HSE06 gives the (010) triclinic Cd₃Hg₂STe₄ surface [No. 1] (6.7 Å film) a surface energy of 0.22 J/m². PET-OMat-S (machine-learned potential) predicts that the (010) monoclinic Cu₂CdGeSSe₃ surface [No. 8] (16.0 Å film) has a surface energy of 0.42 J/m². r2SCAN predicts that the (010) orthorhombic Ba₂SrPd surface [No. 71] (6.1 Å film) has a surface energy of 0.37 J/m². BEEF-vdW gives the (0001) hexagonal Cu₃Si surface [No. 194] (8.1 Å film) (remark: doubtful: it includes the strain energy of another functional's geometry) a surface energy of 1.01 J/m². r2SCAN+rVV10 predicts that the (010) monoclinic RuRh₂Co₂Al₅ surface [No. 8] (6.2 Å film) (remark: doubtful: it includes the strain energy of another functional's geometry) has a surface energy of 2.66 J/m². PBEsol predicts that the (101) tetragonal Fe₅Co₄Ni surface [No. 83] (10.3 Å film) has a surface energy of 2.85 J/m². HSE12s gives the (101̄1) rhombohedral GaSb surface [No. 166] (11.1 Å film) (remark: doubtful: it includes the strain energy of another functional's geometry) a surface energy of 0.99 J/m². r2SCAN gives the (010) monoclinic Y₃CoTe surface [No. 11] (5.8 Å film) (remark: doubtful: it includes the strain energy of another functional's geometry) a surface energy of 1.02 J/m².